Calculated properties

| Crystal | Symmetry | System | Theory | Remark | Result | lab value |
|---|---|---|---|---|---|---|
| RuCuAl<sub>2</sub> | P4mm | - | PBE | - | average DOS within approximately ±0.4 eV of the Fermi level 0.334 states/eV per atom | - |
| ordered CoGe<sub>1.75</sub>Si<sub>0.25</sub> | C2 | uniaxial ε_[100] = +1.5%, ε<sub>⊥</sub> = 0 | PBE | - | average DOS within approximately ±0.4 eV of the Fermi level 0.436 states/eV per atom; strain energy 2.005 meV atom⁻¹; longitudinal stress in uniaxial tension (+) or compression (−) 3.250 GPa | - |
| HfZr<sub>3</sub>Ti<sub>2</sub>N<sub>6</sub> | Amm2 | - | PBEsol | - | average DOS within approximately ±0.4 eV of the Fermi level 0.363 states/eV per atom | - |
| ordered SnTe<sub>1.5</sub>S<sub>0.5</sub> | Cm | +3% (010) biaxial strain | r2SCAN+D3(BJ) | - | average DOS within approximately ±0.4 eV of the Fermi level 0.313 states/eV per atom; half-trace of the in-plane stress tensor (compression negative) 1.227 GPa | - |
| SrInSn | Pnma | - | PBEsol | - | average DOS within approximately ±0.4 eV of the Fermi level 0.388 states/eV per atom | - |
| VSbO<sub>3</sub> | P4mm | - | LDA | not the ground state | average DOS within approximately ±0.4 eV of the Fermi level 0.587 states/eV per atom; maximum site-projected spin moment 1.158 Bohr magnetons | - |
| NiAs-type MnSb | P63/mmc | spins alternating (0001) planes | MS2 | - | average DOS within approximately ±0.4 eV of the Fermi level 0.737 states/eV per atom; maximum site-projected spin moment 3.329 Bohr magnetons | MnSb (NiAs type, P63/mmc): ordered moment = 3.3 μB (powder, for Mn, 293 K, magnetic form factor extrapolated to zero scattering vector, neutron diffraction) |
| KInP<sub>2</sub>Te<sub>7</sub> | C2 | - | PBEsol | - | average DOS within approximately ±0.4 eV of the Fermi level 0.358 states/eV per atom | - |
| Mo<sub>3</sub>VS<sub>2</sub>Te<sub>6</sub> | Pmm2 | - | LDA | doubtful | average DOS within approximately ±0.4 eV of the Fermi level 0.346 states/eV per atom | - |
| W<sub>2</sub>MoO<sub>9</sub> | P4/mmm | - | PBEsol | - | average DOS within approximately ±0.4 eV of the Fermi level 0.106 states/eV per atom | - |
| WNb2ReS8 | Pmm2, #25 | under biaxial strain of -1% in the (001) plane | optB88-vdW | - | average DOS within approximately ±0.4 eV of the Fermi level 0.272 states/eV per atom | - |
| beta-tin Ge | I41/amd | - | PBEsol | - | average DOS within approximately ±0.4 eV of the Fermi level 0.387 states/eV per atom | - |
| Ca<sub>3</sub>Cu<sub>2</sub>O<sub>4</sub>Cl<sub>2</sub> | I4/mmm | uniaxial [001] strain of +1.2% | r2SCAN | - | average DOS within approximately ±0.4 eV of the Fermi level 0.137 states/eV per atom; strain energy 0.267 meV atom⁻¹; longitudinal stress in uniaxial tension (+) or compression (−) 0.446 GPa | - |
| vanadium dioxide(B) | C2/m | +2% biaxial (100) strain at constant perpendicular cell length | PBE | - | average DOS within approximately ±0.4 eV of the Fermi level 0.433 states/eV per atom; spin polarisation of the electronic states near the Fermi level 95.24 %; maximum site-projected spin moment 0.942 Bohr magnetons; strain energy 11.11 meV atom⁻¹; half-trace of the in-plane stress tensor (compression negative) 7.155 GPa | - |
| PbPdO<sub>2</sub> (lead palladium oxide) | Imma | - | PBEsol | - | average DOS within approximately ±0.4 eV of the Fermi level 0.098 states/eV per atom | - |
| TiVO<sub>4</sub> | Pc | uniaxial [001] strain of +1% | PBE | - | average DOS within approximately ±0.4 eV of the Fermi level 0.345 states/eV per atom; spin polarisation of the electronic states near the Fermi level 89.98 %; maximum site-projected spin moment 0.751 Bohr magnetons; strain energy 0.609 meV atom⁻¹; longitudinal stress in uniaxial tension (+) or compression (−) 1.990 GPa | - |